DFT results

TaWMo₂N₄ [C2], neutral C interstitial defect, 24-atom cell; DFT-PBEsol; density of states N(E) averaged over approximately EF ± 0.4 eV: 0.399 states/eV per atom
Hf₆O [C2/m]; MGGAC; density of states N(E) averaged over approximately EF ± 0.4 eV: 0.486 states/eV per atom
Co4CuAl5 [P4/mmm], Sn substituting for Al (site 1 of 3), 20% Sn; MS2; density of states N(E) averaged over approximately EF ± 0.4 eV: 0.429 states/eV per atom
TaIrCo [P6₃/mmc]; DFT (LDA); density of states N(E) averaged over approximately EF ± 0.4 eV: 0.653 states/eV per atom
Hf₄GaN₂ [P2₁/m], neutral N antisite on the Ga site, 28-atom cell; vdW-DF2; density of states N(E) averaged over approximately EF ± 0.4 eV: 0.331 states/eV per atom
Cu₄Al₃ [R-3]; DFT-PBEsol; density of states N(E) averaged over approximately EF ± 0.4 eV: 0.197 states/eV per atom
YbPd₂Pt [P4/mmm]; DFT (LDA); density of states N(E) averaged over approximately EF ± 0.4 eV: 0.791 states/eV per atom; energy of mixing ΔE_mix (reference states: YbPt₃ and YbPd₃, both in space group Pm-3m): -3.515 meV/atom
RhIrAl₄ [P4/mmm], substitutional Mn on the Rh site, 1 in 4; vdW-DF2; density of states N(E) averaged over approximately EF ± 0.4 eV: 0.349 states/eV per atom; degree of spin polarisation around EF: -3.01 %; M_tot per cell: 1.444 Bohr magnetons; highest spin magnetic moment among all atomic sites: 1.625 Bohr magnetons